Calculated properties

At the rev-vdW-DF2//r²SCAN+rVV10 level, the etch step (*O)3SiCl + HCl(g) → (*O)2SiCl2 + *OH (HCl breaking the Si-O back bond) on α-cristobalite SiO₂(101) slab terminated with Cl at an areal density of 4.9 nm⁻² (simulation box with 1.63 nm² in-plane area) (remark: r2SCAN+rVV10 missed its lab check on barriers) shows an activation barrier (from the adsorbed state) of 1.50 eV, a transition-state energy (relative to the separated reactants) of 1.33 eV, a reverse barrier of 0.51 eV and an overall barrier (largest rise from any state to a later one) of 1.50 eV.